Calculated properties

LDA predicts that Cl substituting for Se in 2H-NbSe2 (space group P63/mmc) (1 in 16) (remark: doubtful: the cells may differ in a second way, such as a distortion that only some of them made, so their differences needn't come from the stated change) has a density of states within about 0.4 eV of the Fermi level of 0.640 states/eV per atom.